DFT results

Q: What does r2SCAN give for DyNi12B6 in R-3m?
A: The mean Bader charge (Dy) is 1.79 e, the mean Bader charge (Ni) is -0.01 e and the mean Bader charge (B) is -0.28 e.

Task: estimate the r2SCAN result for Al2ZnAuCa in #44.
Answer: mean Bader charge (Ca) 1.42 e, mean Bader charge (Au) -2.22 e, mean Bader charge (Zn) -0.36 e and mean Bader charge (Al) 0.58 e

Task: estimate the r²SCAN+rVV10 result for Cs5PaSe5 in C2.
Answer: mean Bader charge (Cs) 0.77 e, mean Bader charge (Pa) 2.16 e and mean Bader charge (Se) -1.20 e

Task: estimate the r2SCAN result for MgSc6Sb2 in #189.
Answer: mean Bader charge (Sc) 1.03 e, mean Bader charge (Mg) -1.79 e and mean Bader charge (Sb) -2.20 e

Task: estimate the r2SCAN result for YAg2Zn10 in Fmmm.
Answer: mean Bader charge (Y) 1.65 e, mean Bader charge (Ag) -0.45 e and mean Bader charge (Zn) -0.07 e

Task: estimate the r2SCAN result for Os2SmSi2 in #139.
Answer: mean Bader charge (Sm) 1.67 e, mean Bader charge (Os) -1.48 e and mean Bader charge (Si) 0.65 e

Task: estimate the r²SCAN+U+rVV10 result for V2O3F3 in #8.
Answer: mean Bader charge (V) 2.32 e, mean Bader charge (O) -0.85 e and mean Bader charge (F) -0.70 e

Q: What does r2SCAN give for NiNb2S4 in #58?
A: The mean Bader charge (Ni) is 0.76 e, the mean Bader charge (Nb) is 1.55 e and the mean Bader charge (S) is -0.96 e.